Simulation summary

* AlN (wurtzite), Gd content 33.3% of cation sites, (0001) film at -2% biaxial strain, one quasi-random Al32Gd16N48 cell: DFT-r2SCAN (remark: the same calculation in r2SCAN+rVV10 missed its lab check) thickness coupling coefficient kt² 4.9 %
* Si (001) (2×1 phase, H-capped elsewhere), band of the bend of H bonded to Ge and Si (the higher in wavenumber of 2 such; one mode per cell) at the reacting site after the step Cl* + H* → HCl(g) (with both atoms from the first of two neighbouring top atoms that aren't dimerised (SiH-Cl and GeH-H); each site atom also has an outer H), 2.4 nm² cell: r2SCAN+rVV10 (remark: the product may have lower forms) harmonic wavenumber 723 cm-1, harmonic wavenumber ν̃ of the deuterated analogue (D instead of H) 520 cm-1
* gas-phase ligand-exchange reaction TiBr4 + AlCl3 → TiBr3Cl + AlBrCl2: ωB97X-D3(BJ) R_Ti–Br (reacting bond in reactant 1) 2.30 Å, Ti–Br Mayer bond order in the first reactant (reacting bond) 1.24, q(Ti) (Hirshfeld, reactant 1) 0.30 e, length of the reacting Al–Cl bond in the second reactant 2.07 Å, Mayer bond index for the Al-Cl bond that reacts in the second reactant 1.27, Hirshfeld (stockholder) charge of aluminum in the second reactant 0.54 e
* NiS(g) + e⁻ → Ni⁻(g) + S(g): B2GP-PLYP-D3(BJ)//ωB97X-D3(BJ) (remark: not checked against measurements) thermodynamic threshold energy at 0 K 2.12 eV
* zinc-blende GaAs, N_As–Va_Ga pair, charge -1, spin 1, about Cs symmetry, nucleus: N with 3 Ga at 1.92 Å, part of the defect, 4.34 Å from the atom with the most spin: r2SCAN on HSE06 geometries ¹⁴N nuclear quadrupole coupling constant -3.27 MHz, site spin magnetisation (Voronoi-cell integration) 0.028 electrons
* a-In–Ga–Zn–O with cation ratio In:Ga:Zn = 5:1:6, O atom (bonded to 1 In and 3 Zn; 2.98 Å from the defect) at interstitial H (charge -1; as a hydroxyl; nearest metals Zn at 2.4 Å, Zn at 2.5 Å, In at 2.5 Å, Zn at 2.5 Å and In at 2.9 Å): DFT-r2SCAN (remark: such values missed their lab check; a learned potential made the glass; metals trap two of the electrons, and in HSE06 such forms are almost never as stable as charge +1; includes a lasting rearrangement of the glass) ¹⁷O QCC (C_Q) 2.17 MHz, quadrupolar asymmetry parameter η_Q 0.82
* amorphous Al2O3 with 7.2 OH per nm², reaction nPrCOOH → C4H7O2* + H* (nPrCOOH = butanoic acid), 1.11 nm² cell: HSE06-D3(BJ)//r2SCAN+rVV10 (remark: r2SCAN+rVV10 missed its lab check on barriers; one patch of a glass that a learned potential made; the slab has a lower form) E_a from the adsorbed state 0.03 eV, E_TS relative to the separated reactants -1.48 eV
* perovskite SrTiO3 with 1 Ba for Sr in 4 formula units, (001) film at 0% biaxial strain, space group Pm: HSE06 on r2SCAN+rVV10 geometries (remark: not checked against measurements; for one orientation of the dopants) computed band gap 3.51 eV
* gaseous RuBr3, name: ruthenium tribromide: ωB97M-V//ωB97X-D3(BJ) proportion of Ru 4d character in the extra electron's orbital in the optimised anion structure 85 %, proportion of Ru 5s character in the extra electron's orbital in the optimised anion structure 10 %, proportion of Br 4p character in the extra electron's orbital in the optimised anion structure 4 %, RMS orbital radius of the additional electron in the relaxed negative ion 1.2 Å
* gas-phase dissociative electron attachment e⁻ + Si(OMe)3(O2CH) → Si(OMe)3⁻ + O2CH: ωB97M-V//ωB97X-D3(BJ) (remark: not checked against measurements) thermodynamic threshold energy at 0 K 4.08 eV
* P-doped 4H-SiC (P6₃mc, 0.781% of Si sites substituted, 3.8×10²⁰ cm⁻³), periodic array of neutral dopants, site beside 4 C (quasi-cubic), at the undoped r2SCAN lattice, site symmetry 3m, no spin-orbit coupling: DFT-r2SCAN (remark: not checked against measurements; another form is close in energy, and other methods may prefer it) Fermi velocity relative to that of the undoped band, corrected for supercell zone folding 0.99, spectral weight of the unfolded band at the Fermi surface 87 %, site-projected band weight on P (Fermi surface) 2.2 %, wavefunction weight of the undoped band on the replaced atom at k_F 0.5 %
* polar orthorhombic ZrO2 (space group 29) with cation-site Mg at 6.25% and compensating O vacancies on 3.12% of the O sublattice, (001) film at 0% biaxial strain, one quasi-random Zr30Mg2O62 cell: HSE06 on r2SCAN+rVV10 geometries (remark: not checked against measurements; the polar phase is strongly distorted) computed band gap (counting any defect levels) 5.39 eV